First-principles data

* vacuum-separated HfO₂ (011) slab containing 4 cation planes and constructed from the non-centrosymmetric orthorhombic structure (space group Pca2_1), polar axis c, with 1 × (F⁻ added on the positive face and O replaced by F on the negative face) per 37 Å² cell: r2SCAN+rVV10 (remark: not checked against measurements) mean bond length in cation layer 1 (counted from the polarization's positive face) 2.067 Å, mean bond length in cation layer 2 (counted from the polarization's positive face) 2.124 Å, mean bond length in cation layer 3 (counted from the polarization's positive face) 2.128 Å, mean bond length in cation layer 4 (counted from the polarization's positive face) 2.070 Å